| Crystal | Space group | System | Functional | Remark | Result |
|---|---|---|---|---|---|
| In<sub>2</sub>Al<sub>2</sub>NP<sub>3</sub> | P3m1 | (11-20) surface plane, 9.6 Å thick | DFT-LDA | - | theoretical E<sub>g</sub> (direct) 0.744 eV |
| Bi3InSb2Te9 | Cm | sheet, 1 layer | DFT-LDA | doubtful | CBM depth below vacuum 4.71 eV |